KNa5Te3 [I-4m2] / r2SCAN+rVV10 / formation enthalpy -1.10 eV/atom
La2Cd [I4/mmm, No. 139] / r²SCAN / formation enthalpy -0.26 eV/atom
NiSiS [Pca21] / r²SCAN / formation enthalpy -0.47 eV/atom
(CF4)(ClF) [R3m] / rev-vdW-DF2 / formation enthalpy -1.47 eV/atom
KMg2Zn2P3 [R-3m] / GGA-PBEsol / formation enthalpy -0.52 eV/atom
RaAuH2 [Cmcm, No. 63] / r²SCAN / formation enthalpy -0.38 eV/atom
Ba2FeTaO6 [Fm-3m] / r²SCAN / formation enthalpy -2.92 eV/atom
zinc-blende ZnSe / r²SCAN / formation enthalpy -0.85 eV/atom; vs lab value: formation enthalpy = -163 kJ/mol (stilleite)